First-principles data

MgScNiCu(1 1 0) (space group No. 216) (4.4 Å film) was studied in DFT-PBEsol, where its surface energy equals 1.31 J/m2. Sc2AuGa3(11-20) (space group No. 156) (10.8 Å film) was studied in r2SCAN+SOC (remark: doubtful: it includes the strain energy of another functional's geometry), where its surface energy equals 1.49 J/m2. The (11-20) face of lithium hexafluoroplumbate(IV) (space group No. 162) (5.0 Å film) was studied in PET-MAD-S 1.6 (machine-learned potential), where its surface energy equals 0.54 J/m2. Within PET-MAD-S 1.6 (machine-learned potential), HfV6Sn6(10-11) (space group No. 191) (8.3 Å film) is found to have a surface energy of 1.52 J/m2.